Simulation summary

An ultrathin sheet of PdTa₂S₃Se₃ (Cm) (1L) was studied in LDA, where its density of states within about 0.2 eV of the Fermi level equals 0.149 states/eV per atom.
NbTiO₄ (I-4m2) was studied in optB86b-vdW+U, where its density of states within about 0.2 eV of the Fermi level equals 0.239 states/eV per atom, its spin polarisation near the Fermi level equals 69.91 % and its largest spin moment on one atom equals 0.680 μB.
Within PBEsol, CrNi₃(11-20) (P-6m2) (film thickness 6.2 Å) (remark: doubtful) is found to have a density of states within about 0.2 eV of the Fermi level of 1.637 states/eV per atom, a spin polarisation near the Fermi level of -14.87 % and a largest spin moment on one atom of 2.420 μB.
titanium monosilicide(110) (Fm-3m) (film thickness 10.7 Å) was studied in PBE, where its density of states within about 0.2 eV of the Fermi level equals 0.759 states/eV per atom.
A (010)-oriented film of TiRe (slab thickness ca. 9 Å, Miller indices {110} referred to the underlying cubic lattice) was studied in WC, where its density of states within about 0.2 eV of the Fermi level equals 1.190 states/eV per atom.
Within PBE, a (001) film of NiSi (about 11 Å thick, with Co for the outermost Ni) is found to have a density of states within about 0.2 eV of the Fermi level of 0.361 states/eV per atom.
silver(0001) (R-3m) (film thickness 7.3 Å) was studied in rev-vdW-DF2 (remark: doubtful), where its density of states within about 0.2 eV of the Fermi level equals 0.300 states/eV per atom.
Within r2SCAN, LaIrGe₃(100) (I4mm) (film thickness 8.8 Å) (remark: doubtful) is found to have a density of states within about 0.2 eV of the Fermi level of 0.420 states/eV per atom.